Simulation summary

ferroelectric orthorhombic HfO$_{2}$, pair made of a substitutional C impurity at the O site and a substitutional C impurity at the O site, charge +1, spin 1/2, on the O site with 4 Hf at a mean 2.18 Å and the O site with 4 Hf at a mean 2.18 Å, about C1 symmetry, nucleus: Hf with 5 O at 2.03 to 2.22 Å and 2 C at 2.23 to 2.26 Å, 2.23 Å from the atom with the most spin by HSE06 (remark: hardly checked against measurements for such a metal; the electron may be partly the host's own; the orbital term is left out, and may be large; the isotropic part lacks core polarization) => principal ¹⁷⁷Hf hyperfine value (smallest in size) -7.93 MHz, principal ¹⁷⁷Hf hyperfine value (middle in size) -32.7 MHz, principal ¹⁷⁷Hf hyperfine value (largest in size) -40.5 MHz